DFT results

Crystal & Symmetry & Functional & Result \\
\hline
Mg$_{2}$ZnTe$_{3}$ & Cc & fully quasi-harmonic phonons in HSE06 (with r²SCAN's k-mesh correction) & α$_{V}$/3 (300 K, full QHA, HSE06) 6.9 ppm/K \\
ZrSnO$_{4}$ & Cmmm & fully quasi-harmonic phonons in HSE06 (with r²SCAN's k-mesh correction) & α$_{V}$/3 (300 K, full QHA, HSE06) 3.3 ppm/K \\
MgHfO3 & R3c & fully quasi-harmonic phonons in HSE06 (with r²SCAN's k-mesh correction) & α$_{V}$/3 (300 K, full QHA, HSE06) 7.7 ppm/K \\
CuHg$_{2}$AlS$_{4}$ & I$\bar{4}$ & fully quasi-harmonic phonons in HSE06 (with r²SCAN's k-mesh correction) & α$_{V}$/3 (300 K, full QHA, HSE06) 8.8 ppm/K \\
B2AsP & P-4m2 & fully quasi-harmonic phonons in HSE06 (with r²SCAN's k-mesh correction) & α$_{V}$/3 (300 K, full QHA, HSE06) 3.3 ppm/K \\
Mg$_{2}$C$_{3}$ & Pnnm & fully quasi-harmonic phonons in HSE06 (with r²SCAN's k-mesh correction) & α$_{V}$/3 (300 K, full QHA, HSE06) 8.3 ppm/K \\
Pb$_{3}$GeO$_{8}$ & Immm & HSE06 hybrid DFT & α$_{V}$/3 (300 K, full QHA, HSE06) 8.2 ppm/K; fraction of the positive expansion contribution compensated by NTE modes (mode Grüneisen parameter γ$_{i}$ < 0) at room temperature, calculated with HSE06 10 %; CLTE in the direction of lowest expansion (HSE06, 300 K) 0.3 ppm/K; highest directional linear thermal expansivity at room temperature calculated with HSE06 11.9 ppm/K \\
ZnAl$_{2}$GeN$_{4}$ & I$\bar{4}$2m & fully quasi-harmonic phonons in HSE06 (with r²SCAN's k-mesh correction) & α$_{V}$/3 (300 K, full QHA, HSE06) 3.5 ppm/K \\
CaBe2N2 & I4/mcm & fully quasi-harmonic phonons in HSE06 (with r²SCAN's k-mesh correction) & α$_{V}$/3 (300 K, full QHA, HSE06) 11.3 ppm/K \\
Ti$_{4}$MoC$_{5}$ & R$\bar{3}$m & fully quasi-harmonic phonons in HSE06 (with r²SCAN's k-mesh correction) & α$_{V}$/3 (300 K, full QHA, HSE06) 6.4 ppm/K \\
Y$_{2}$AlTe & Cmcm & fully quasi-harmonic phonons in HSE06 (with r²SCAN's k-mesh correction) & α$_{V}$/3 (300 K, full QHA, HSE06) 11.5 ppm/K \\
CdAlSbTe & R3m & fully quasi-harmonic phonons in HSE06 (with r²SCAN's k-mesh correction) & α$_{V}$/3 (300 K, full QHA, HSE06) 5.6 ppm/K \\
MgAl$_{10}$GeN$_{12}$ & P$\bar{4}$2m & fully quasi-harmonic phonons in HSE06 (with r²SCAN's k-mesh correction) & α$_{V}$/3 (300 K, full QHA, HSE06) 3.3 ppm/K \\
MgZr2O5 & Cmcm & fully quasi-harmonic phonons in HSE06 (with r²SCAN's k-mesh correction) & α$_{V}$/3 (300 K, full QHA, HSE06) 6.3 ppm/K \\
Y$_{2}$ZrO$_{5}$ & Pnma & fully quasi-harmonic phonons in HSE06 (with r²SCAN's k-mesh correction) & α$_{V}$/3 (300 K, full QHA, HSE06) 9.1 ppm/K \\
Mg$_{2}$Zn$_{3}$SeS$_{4}$ & Cmc2$_{1}$ & fully quasi-harmonic phonons in HSE06 (with r²SCAN's k-mesh correction) & α$_{V}$/3 (300 K, full QHA, HSE06) 6.9 ppm/K \\